Calculated properties

PbZn3S4 [P-43m], Al substituting for Zn, 1 in 12 / PBEsol / energy of substitution 0.41 eV
GeAsSe, Te-on-As substitution in a sheet, substituted fraction x = 1/12 / SevenNet-0 (machine-learned potential) / energy of substitution 0.04 eV
Rh₅PtAl₆ [C2/m], Pb-on-Al substitution (next to 6 Al, 2 Pt and 6 Rh), substituted fraction x = 1/18 / r2SCAN+SOC / energy of substitution 3.91 eV
Ca₄MgIn₃ [R3̄m], Si-on-In substitution (14-fold site), substituted fraction x = 1/12 / HSE06 / energy of substitution 0.55 eV
ZrMoSi₄C₆ [Pmm2], Nb-on-Zr substitution, substituted fraction x = 1/4 / HSE06 / energy of substitution 0.46 eV
antiperovskite Sr₃SnO, Lu-on-Sr substitution, substituted fraction x = 1/24 / PBEsol (remark: doubtful) / energy of substitution 0.61 eV
Cu9SbAs2S12 [I-42m], Ge substituting for As, 1 in 4 / PBEsol (remark: doubtful: it relaxed to a cell whose proportions differ from the given one's by over 8%) / energy of substitution -1.18 eV
Mg₃Ru₂Ga₃ [P6̄2m], Pt-on-Ru substitution, substituted fraction x = 1/6 / SevenNet-0 (machine-learned potential) / energy of substitution -1.01 eV
ordered PbS₀.₅Se₀.₂₅Te₀.₂₅ [Pmm2], I-on-Te substitution, substituted fraction x = 1/4 / r²SCAN (remark: doubtful) / energy of substitution 0.04 eV
alpha-PbO2-type GeO₂, Bi-on-Ge substitution, substituted fraction x = 1/8 / PBEsol / energy of substitution 3.84 eV
L21 MnCo₂Al, Rh-on-Co substitution, substituted fraction x = 1/16 / r²SCAN / energy of substitution -0.78 eV
Sc₃CoAl₃Sn₂ [P31m], Cd-on-Al substitution, substituted fraction x = 1/9 / rev-vdW-DF2 (remark: doubtful: it includes the strain energy of another functional's geometry) / energy of substitution 0.71 eV